| crystal | space group | method | result |
|---|---|---|---|
| rhombohedral Rb2Cd(SeO3)2 | R-3m | r2SCAN meta-GGA | Vzz(Se) -33.6 ×10²¹ V/m²; EFG asymmetry (Se) 0.00; Vzz(O) 13.3 ×10²¹ V/m²; EFG asymmetry (O) 0.16; size of the O NMR quadrupolar coupling CQ 8.22 MHz; frequency of the uppermost O NQR line 2.45 MHz |
| tetragonal Sr2Pt3AgIn4 | P-4m2 | r2SCAN meta-GGA | Vzz(Sr) 1.63 ×10²¹ V/m²; EFG asymmetry (Sr) 0.75; size of the Sr NMR quadrupolar coupling CQ 12.0 MHz; frequency of the uppermost Sr NQR line 1.90 MHz; Vzz(Ag) 7.50 ×10²¹ V/m²; EFG asymmetry (Ag) 0.00 |
| tetragonal CsCu2Se2 | I4/mmm | r2SCAN meta-GGA | Vzz(Cs) -6.53 ×10²¹ V/m²; EFG asymmetry (Cs) 0.00; size of the Cs NMR quadrupolar coupling CQ 0.542 MHz; frequency of the uppermost Cs NQR line 0.116 MHz; Vzz(Cu) 2.78 ×10²¹ V/m²; EFG asymmetry (Cu) 0.00 |
| orthorhombic Sr2CaPt2 | Immm | r2SCAN meta-GGA | Vzz(Sr) 2.30 ×10²¹ V/m²; EFG asymmetry (Sr) 0.45; size of the Sr NMR quadrupolar coupling CQ 17.0 MHz; frequency of the uppermost Sr NQR line 2.78 MHz; Vzz(Ca) 6.06 ×10²¹ V/m²; EFG asymmetry (Ca) 0.43 |
| tetragonal Sc4CuAg3 | P4/mmm | r2SCAN meta-GGA | Vzz(Cu) 0.68 ×10²¹ V/m²; EFG asymmetry (Cu) 0.00; size of the Cu NMR quadrupolar coupling CQ 3.60 MHz; frequency of the uppermost Cu NQR line 1.80 MHz |
| monoclinic Ag2Au6Sn | C2/m | r2SCAN meta-GGA | Vzz(Ag) -1.75 ×10²¹ V/m²; EFG asymmetry (Ag) 0.84; Vzz(Sn) 4.61 ×10²¹ V/m²; EFG asymmetry (Sn) 0.99 |
| orthorhombic Ni2BiTe | Pbcm | r2SCAN meta-GGA | Vzz(Bi) 19.9 ×10²¹ V/m²; EFG asymmetry (Bi) 0.32; size of the Bi NMR quadrupolar coupling CQ 203 MHz; frequency of the uppermost Bi NQR line 33.6 MHz; Vzz(Te) 1.60 ×10²¹ V/m²; EFG asymmetry (Te) 0.62 |
| inverse perovskite Sr3PbO | - | r²SCAN+rVV10 | Vzz(Sr) -6.82 ×10²¹ V/m²; EFG asymmetry (Sr) 0.00; size of the Sr NMR quadrupolar coupling CQ 50.3 MHz; frequency of the uppermost Sr NQR line 8.38 MHz; Vzz(Pb) 0.00 ×10²¹ V/m²; Vzz(O) 0.00 ×10²¹ V/m² |
| hexagonal LaRh4Ga6 | P-6m2 | r2SCAN meta-GGA | Vzz(La) -10.5 ×10²¹ V/m²; EFG asymmetry (La) 0.00; size of the La NMR quadrupolar coupling CQ 52.5 MHz; frequency of the uppermost La NQR line 11.3 MHz |
| monoclinic ZnP2S6 | C2/c | r2SCAN meta-GGA | Vzz(Zn) -2.71 ×10²¹ V/m²; EFG asymmetry (Zn) 0.23; size of the Zn NMR quadrupolar coupling CQ 7.98 MHz; frequency of the uppermost Zn NQR line 2.37 MHz; Vzz(P) -3.84 ×10²¹ V/m²; EFG asymmetry (P) 0.76 |
| monoclinic Pd2CuGa8 | C2/m | r2SCAN meta-GGA | Vzz(Pd) -1.98 ×10²¹ V/m²; EFG asymmetry (Pd) 0.24; size of the Pd NMR quadrupolar coupling CQ 31.6 MHz; frequency of the uppermost Pd NQR line 9.39 MHz; Vzz(Cu) -3.74 ×10²¹ V/m²; EFG asymmetry (Cu) 0.10 |
| Ba2ThZrS6 | P21/c | r²SCAN+rVV10 | Vzz(Ba) -4.54 ×10²¹ V/m²; EFG asymmetry (Ba) 0.37; size of the Ba NMR quadrupolar coupling CQ 25.9 MHz; frequency of the uppermost Ba NQR line 13.3 MHz; Vzz(Th) 3.43 ×10²¹ V/m²; EFG asymmetry (Th) 0.80 |
| trigonal Cs3TlMg2I8 | P-3m1 | r²SCAN+rVV10 | Vzz(Tl) -4.46 ×10²¹ V/m²; EFG asymmetry (Tl) 0.00; Vzz(Mg) -1.01 ×10²¹ V/m²; EFG asymmetry (Mg) 0.00; size of the Mg NMR quadrupolar coupling CQ 4.88 MHz; frequency of the uppermost Mg NQR line 1.46 MHz |
| tetragonal TiMnNi2Ir2Al2 | P-4m2 | r2SCAN meta-GGA | Vzz(Ti) 0.04 ×10²¹ V/m²; Vzz(Mn) -0.25 ×10²¹ V/m²; EFG asymmetry (Mn) 0.00; size of the Mn NMR quadrupolar coupling CQ 2.00 MHz; frequency of the uppermost Mn NQR line 0.601 MHz; Vzz(Ni) -3.07 ×10²¹ V/m² |
| KLi6TaO6 | R-3m | r2SCAN meta-GGA | Vzz(K) -1.60 ×10²¹ V/m²; EFG asymmetry (K) 0.00; size of the K NMR quadrupolar coupling CQ 2.34 MHz; frequency of the uppermost K NQR line 1.17 MHz; Vzz(Li) 0.23 ×10²¹ V/m²; EFG asymmetry (Li) 0.29 |
| Pd8Au2B | Imm2 | r2SCAN meta-GGA | Vzz(B) -0.48 ×10²¹ V/m²; EFG asymmetry (B) 0.21; size of the B NMR quadrupolar coupling CQ 0.471 MHz; frequency of the uppermost B NQR line 0.237 MHz |
| orthorhombic Ti2TaW | Imma | r2SCAN meta-GGA | Vzz(Ta) 5.02 ×10²¹ V/m²; EFG asymmetry (Ta) 0.99; size of the Ta NMR quadrupolar coupling CQ 385 MHz; frequency of the uppermost Ta NQR line 73.8 MHz; Vzz(W) -5.01 ×10²¹ V/m²; EFG asymmetry (W) 0.03 |
| trigonal BaMnV2O8 | P-3 | r²SCAN+U | Vzz(Ba) -6.56 ×10²¹ V/m²; EFG asymmetry (Ba) 0.00; size of the Ba NMR quadrupolar coupling CQ 37.4 MHz; frequency of the uppermost Ba NQR line 18.7 MHz; Vzz(Mn) -0.83 ×10²¹ V/m²; EFG asymmetry (Mn) 0.00 |
| Li3(TeO3)(OH) | P21/m | r²SCAN+rVV10 | Vzz(H) 4.53 ×10²¹ V/m²; EFG asymmetry (H) 0.02; size of the H NMR quadrupolar coupling CQ 0.313 MHz; frequency of the uppermost H NQR line 0.236 MHz; Vzz(Te) -44.5 ×10²¹ V/m²; EFG asymmetry (Te) 0.00 |
| triclinic Li2Sn3(P2O7)2 | P-1 | r2SCAN meta-GGA | Vzz(Li) 0.13 ×10²¹ V/m²; EFG asymmetry (Li) 0.92; size of the Li NMR quadrupolar coupling CQ 0.126 MHz; frequency of the uppermost Li NQR line 0.071 MHz |
| triclinic Y6CoCl10 | P-1 | r²SCAN+rVV10 | Vzz(Co) 10.8 ×10²¹ V/m²; EFG asymmetry (Co) 0.05; size of the Co NMR quadrupolar coupling CQ 110 MHz; frequency of the uppermost Co NQR line 23.5 MHz |
| tetragonal Mg2Ni3IrSi4 | P-4m2 | r2SCAN meta-GGA | Vzz(Mg) 0.65 ×10²¹ V/m²; EFG asymmetry (Mg) 0.13; size of the Mg NMR quadrupolar coupling CQ 3.12 MHz; frequency of the uppermost Mg NQR line 0.932 MHz |
| quartz-type boron phosphate | - | r2SCAN meta-GGA | Vzz(B) 0.139 ×10²¹ V/m²; EFG asymmetry (B) 0.60; size of the B NMR quadrupolar coupling CQ 0.136 MHz; frequency of the uppermost B NQR line 0.072 MHz; Vzz(P) 1.49 ×10²¹ V/m²; EFG asymmetry (P) 0.53 |
| rhombohedral BaPd2AgIn4 | R-3m | r2SCAN meta-GGA | Vzz(Ba) 0.98 ×10²¹ V/m²; EFG asymmetry (Ba) 0.00; size of the Ba NMR quadrupolar coupling CQ 5.59 MHz; frequency of the uppermost Ba NQR line 2.79 MHz; Vzz(Pd) 1.13 ×10²¹ V/m²; EFG asymmetry (Pd) 0.00 |